Simulation summary

Within r²SCAN, cleavage through a sheet of In on Cu sites in the (111) plane of copper (Cu) in Fm-3m (1 In per primitive in-plane unit cell (planar density 18.09 × 10¹⁴ cm⁻²), electrically neutral cell, fracture plane between layers originally 2.06 Å apart) (remark: this method missed its lab check) is found to have a segregation energy per In atom from the bulk to the relaxed fracture surface (negative for an embrittler) of -0.68 eV and a relative change in relaxed work of separation with respect to the pure crystal of -62.9 %.